Simulation summary

## ScTi3Ag4 in #107
GGA-PBEsol results
lowest optical phonon at the zone centre (negative if imaginary): 69.85 cm⁻¹

## Sr6GeO8 in #225
SevenNet-0+D3(BJ) (machine-learned potential) results
Poisson's ratio (Hill average): 0.259
longitudinal speed of sound in a polycrystal: 5.829 km/s
transverse speed of sound in a polycrystal: 3.326 km/s
elastic Debye temperature: 430.5 K

## FeAlO4 in #14
GGA-PBEsol results
remark: not the ground state
net moment: 0.50 μB/atom

## Hf8Ag2CuNi in I4/mmm
vdW-DF-cx results
density of states within about 0.4 eV of the Fermi level: 0.592 states/eV per atom